Computed values

1. vacant N site near the interface of SiO2 on both polar faces of GaN, 0.7 Å into the GaN from interface 2, the N face, (000-1), of GaN against SiO2, at a site bonded to 3 Ga + 1 Si: hybrid DFT (HSE06) (remark: one site in one model) net spin moment of the cell at charge -1 0.00 Bohr magnetons, shortest Si–Ga separation across the vacancy, charge state -1 2.43 Å
2. one Na atom on free-standing graphene with a single C vacancy, at 4% biaxial tension, at the transition state for passing through: r²SCAN+rVV10 atom-to-midplane distance of the sheet 0.01 Å, net Bader charge of Na 0.80 e, Na magnetic moment (Hirshfeld) 0.09 Bohr magnetons, total spin magnetic moment 1 Bohr magnetons, closest Na–C distance 1.95 Å, energy cost of deforming the sheet 1.81 eV